According to r2SCAN, KCuSe [P63/mmc] has a mean phonon frequency (K) of 119 cm-1, a mean phonon frequency (Cu) of 126 cm-1 and a mean phonon frequency (Se) of 134 cm-1. According to r2SCAN, MgSiO3 [Pbcn] has a mean phonon frequency (Mg) of 323 cm-1, a mean phonon frequency (Si) of 596 cm-1 and a mean phonon frequency (O) of 520 cm-1. According to r2SCAN+rVV10, the barium calcium indium phosphide Ba$_{2}$CaIn$_{2}$P$_{4}$ [C2/m] has a mean phonon frequency (Ba) of 79 cm-1, a mean phonon frequency (Ca) of 173 cm-1, a mean phonon frequency (In) of 118 cm-1 and a mean phonon frequency (P) of 226 cm-1. At the r2SCAN+rVV10 level, YAsS$_{3}$ [Ama2] shows a mean phonon frequency (Y) of 144 cm-1, a mean phonon frequency (As) of 168 cm-1 and a mean phonon frequency (S) of 222 cm-1.